Simulation summary

rhombohedral Sr-La-Pd compound SrLa$_2$Pd$_9$ (No. 166)
functional: r²SCAN
density of states at the Fermi level: 0.40 per eV per atom